Q: What does r²SCAN+rVV10 give for a freestanding (001)-oriented ZrO2 thin film 6 cation layers thick, cut from the ferroelectric orthorhombic Pca2_1 phase (3 adsorbed H2O per face in a 27 Å² cell, negative face given 1 H⁺ taken from the positive face, polar direction c) (remark: not checked against measurements)?
A: The ⟨d_bond⟩ in cation layer 1 from the P+ face is 2.146 Å, the ⟨d_bond⟩ in cation layer 2 from the P+ face is 2.150 Å, the ⟨d_bond⟩ in cation layer 3 from the P+ face is 2.149 Å, the ⟨d_bond⟩ in cation layer 4 from the P+ face is 2.149 Å, the ⟨d_bond⟩ in cation layer 5 from the P+ face is 2.150 Å and the ⟨d_bond⟩ in cation layer 6 from the P+ face is 2.145 Å.

Q: What does r²SCAN+rVV10 give for a free-standing (010) film of 6 cation layers cut from polar orthorhombic (Pca21) Hf0.5Zr0.5O2 (polar axis c, Hf and Zr in alternate planes, 1×2 cell, bare) (remark: not checked against measurements; it may have no barrier to the lower form; only metastable)?
A: The average nearest-neighbour bond length in cation plane 1 counted inwards from the surface (mean of upper and lower faces) is 2.080 Å, the average nearest-neighbour bond length in cation plane 2 counted inwards from the surface (mean of upper and lower faces) is 2.137 Å and the average nearest-neighbour bond length in cation plane 3 counted inwards from the surface (mean of upper and lower faces) is 2.144 Å.

Q: What does r²SCAN+rVV10 give for a free-standing (011) film of 12 cation layers cut from polar orthorhombic (Pca21) HfO2 (polar axis c, with 3 H2O taken up on each face and 1 × (H⁺ taken off on the positive face and H⁺ added on the negative face) per 37 Å² cell) (remark: not checked against measurements)?
A: The ⟨d_bond⟩ in cation layer 1 from the P+ face is 2.106 Å, the ⟨d_bond⟩ in cation layer 2 from the P+ face is 2.140 Å, the ⟨d_bond⟩ in cation layer 3 from the P+ face is 2.130 Å, the ⟨d_bond⟩ in cation layer 4 from the P+ face is 2.131 Å, the ⟨d_bond⟩ in cation layer 5 from the P+ face is 2.131 Å and the ⟨d_bond⟩ in cation layer 6 from the P+ face is 2.131 Å.

Q: What does r²SCAN+rVV10 give for a free-standing α-Al2O3(01-12) slab (corundum, R-3c) with 8 cation layers (indices based on a 4.8 × 4.8 × 13.0 Å unit cell, -2% in-plane biaxial strain, no adsorbates) (remark: not checked against measurements)?
A: The average nearest-neighbour bond length in cation plane 1 counted inwards from the surface (mean of upper and lower faces) is 1.837 Å, the average nearest-neighbour bond length in cation plane 2 counted inwards from the surface (mean of upper and lower faces) is 1.893 Å, the average nearest-neighbour bond length in cation plane 3 counted inwards from the surface (mean of upper and lower faces) is 1.876 Å and the average nearest-neighbour bond length in cation plane 4 counted inwards from the surface (mean of upper and lower faces) is 1.880 Å.

Q: What does r²SCAN+rVV10 give for a free-standing (101) film of 4 cation layers cut from anatase (I41/amd) TiO2 (2×1 cell, with 2 HCl taken up on each face per 39 Å² cell) (remark: not checked against measurements)?
A: The average nearest-neighbour bond length in cation plane 1 counted inwards from the surface (mean of upper and lower faces) is 1.985 Å and the average nearest-neighbour bond length in cation plane 2 counted inwards from the surface (mean of upper and lower faces) is 1.946 Å.

Q: What does r²SCAN+rVV10 give for a free-standing (11-20) film of 7 cation layers cut from α (corundum, R-3c) Ga2O3 (indexed on a 5.0 × 5.0 × 13.4 Å cell, bare) (remark: not checked against measurements)?
A: The average nearest-neighbour bond length in cation plane 1 counted inwards from the surface (mean of upper and lower faces) is 1.930 Å, the average nearest-neighbour bond length in cation plane 2 counted inwards from the surface (mean of upper and lower faces) is 1.967 Å, the average nearest-neighbour bond length in cation plane 3 counted inwards from the surface (mean of upper and lower faces) is 1.985 Å and the average nearest-neighbour bond length in cation plane 4 counted inwards from the surface (mean of upper and lower faces) is 1.983 Å.